DFT results

When TiSi2C3 (I-4m2, no. 119) (biaxially strained by +3% in the (001) plane, cell otherwise fixed) is calculated with HSEsol, the calculated E_gap is 1.7 eV.

Measurements on SiC (2H, P63mc) find a band gap of 3.3 eV. We ran HSE06@PBE on SiC (P-6m2, no. 187) and found that its calculated E_gap is 1.5 eV.